(101) face of alpha-cristobalite SiO₂ carrying 4.9 hydroxyls per square nanometre as single silanols, Cl atom (in Cl2HOV; bonded to V; one of 2 alike) of the adsorbed product of the step O-VCl3* + H2O + H2O → O-VCl2(OH)* + HCl + H2O (earlier: VCl4 binds at O-H and loses Cl as HCl), coverage 0.61 per nm² | r2SCAN+rVV10 (remark: the product may have lower forms) | r(Cl-V): 2.20 Å | perpendicular height above the outermost heavy atom of the adsorbate-free substrate: 2.6 Å